Calculated properties

With DFT (LDA), we obtain for an arsenic-on-tellurium substitution in Ga$_{4}$SnSb$_{2}$Te (I$\bar{4}$2m) (1 out of 4) (remark: doubtful: it includes the strain energy of another functional's geometry) a substitutional energy of 0.29 eV. Calculations on the (100) surface of NiSi2P3 (Imm2) (3.5 Å film) with WC yield a surface energy of 0.92 J/m^2. With DFT-r2SCAN, we obtain for Sn substituting for Al in cubic Laves phase LaAl2 (Fd-3m) (1 in 32) a density of states N(E) averaged over approximately E$_{F}$ ± 0.4 eV of 0.509 states/eV per atom. With DFT-HSE06, we obtain for CaPtSn (P31m) a density of states N(E) averaged over approximately E$_{F}$ ± 0.4 eV of 0.366 states/eV per atom. Calculations on the (10$\bar{1}$0) facet of Mg$_{3}$Y$_{3}$AuCu$_{2}$ (P$\bar{6}$2m) (slab thickness = 6.4 Å) with r²SCAN+SOC yield a vacuum work function of 2.98 eV. Calculations on a scandium-on-titanium substitution in Ti$_{2}$OF$_{5}$ (Imm2) (1 out of 8) with DFT-HSE06 (remark: doubtful: the cells may differ in a second way, such as a distortion that only some of them made, so their differences needn't come from the stated change) yield a density of states N(E) averaged over approximately E$_{F}$ ± 0.4 eV of 0.000 states/eV per atom and a largest on-site spin moment of 0.764 Bohr magnetons. Calculations on a neutral Cd vacancy (site 7 of 7) in Cd7Se6Te (R3m) (42-atom cell) with DFT-HSE06 yield a calculated energy gap between occupied and unoccupied states of 0.000 eV. Calculations on neutral interstitial iridium in SrNbIr$_{2}$Al (I$\bar{4}$m2) (vs. pure elements, 25 atoms/cell) with DFT-r2SCAN yield a formation energy E$_{f}$ of 1.61 eV. With HISS, we obtain for a (110) slab of thorium monoantimonide (ThSb) (approx. thickness 11 Å, Gd instead of the outermost Th) a calculated electronic band gap of 0.00 eV. Calculations on the (110) facet of VPd (Pnma) (slab thickness = 3.9 Å) with DFT-HSE06 (remark: doubtful: it includes the strain energy of another functional's geometry) yield a surface energy of 1.75 J/m^2. Calculations on a neutral sulfur-on-molybdenum antisite defect (next to 4 S and 2 Se) in MoVS$_{2}$Se$_{2}$ (Pm) (cell size N$_{atoms}$ = 24) with r²SCAN+D3(BJ) yield a density of states N(E) averaged over approximately E$_{F}$ ± 0.4 eV of 0.275 states/eV per atom, a spin polarisation of the electronic states near the Fermi level of -25.34 %, a total magnetization of the cell of 3.918 Bohr magnetons and a largest on-site spin moment of 1.001 Bohr magnetons. Calculations on the (100) facet of RuRh$_{8}$ (I4/mmm) (slab thickness = 16.0 Å) with MS0 yield a density of states N(E) averaged over approximately E$_{F}$ ± 0.2 eV of 1.171 states/eV per atom. With DFT-HSE06, we obtain for a lanthanum-on-scandium substitution in thortveitite-type scandium disilicate (1 out of 6) a calculated largest spacing between adjacent energy levels near the Fermi level of 6.504 eV and a calculated energy gap between occupied and unoccupied states of 6.504 eV. Calculations on Si substituting for Al (next to 8 Al and 2 Ga) in AlGa (Amm2) (1 in 15) with DFT-PBEsol yield a density of states N(E) averaged over approximately E$_{F}$ ± 0.4 eV of 0.387 states/eV per atom. Calculations on a neutral Au vacancy in Ti2Au (I4/mmm) (27-atom cell) with DFT-PBEsol yield a density of states N(E) averaged over approximately E$_{F}$ ± 0.4 eV of 0.782 states/eV per atom. Calculations on the (010) facet of HfNb$_{2}$B$_{4}$ (Immm) (slab thickness = 8.3 Å) with HSEsol yield a calculated electronic band gap of 0.00 eV. Calculations on Co10MoWSi8 (I4/mmm) with BEEF-vdW yield a density of states N(E) averaged over approximately E$_{F}$ ± 0.4 eV of 0.627 states/eV per atom, a spin polarisation of the electronic states near the Fermi level of -2.98 % and a largest on-site spin moment of 0.539 Bohr magnetons. With DFT-HSE06, we obtain for Zr substituting for Nb (next to 12 Co, 1 Nb and 3 W) in TaNb2WCo8 (P3m1) (1 in 6) (remark: doubtful: it includes the strain energy of another functional's geometry) a substitutional energy of -0.21 eV. With MS1, we obtain for the (311) facet of bcc chromium (slab thickness = 4.7 Å) (remark: doubtful) a density of states N(E) averaged over approximately E$_{F}$ ± 0.2 eV of 0.729 states/eV per atom, a spin polarisation of the electronic states near the Fermi level of 6.45 % and a largest on-site spin moment of 2.972 Bohr magnetons. With r²SCAN+D3(BJ), we obtain for a molybdenum-on-yttrium substitution (12-fold site) in YSi$_{3}$ (I4/mmm) (1 out of 8) a substitutional energy of 3.49 eV. Calculations on neutral interstitial hydrogen in Au$_{2}$AgCuIn$_{2}$ (P$\bar{4}$m2) (vs. pure elements, 24 atoms/cell) with DFT-PBEsol yield a formation energy E$_{f}$ of 0.73 eV. With DFT-r2SCAN, we obtain for PdBiSe (P2$_{1}$3) a density of states N(E) averaged over approximately E$_{F}$ ± 0.4 eV of 0.397 states/eV per atom. Calculations on the (101) surface of TiW2 (I4/mmm) (11.9 Å film) with rev-vdW-DF2 yield a calculated electronic band gap of 0.00 eV. Calculations on Lu substituting for Sc (15-fold site) in Sc5Si3 (P63/mcm) (1 in 30) with OFR2 yield a density of states N(E) averaged over approximately E$_{F}$ ± 0.4 eV of 0.640 states/eV per atom.